Compound; Theory; Minimum adsorbate–surface C–Ru distance [Å]; Minimum adsorbate–surface O–Ru distance [Å]; Maximum C-C bond length within the adsorbate [Å]; Maximum C–O bond distance in the adsorbate [Å]
CH2C(O)CHC(CH2)O adsorbed on Ru(10-15); rev-vdW-DF2; 2.16; 2.01; 1.47; 1.34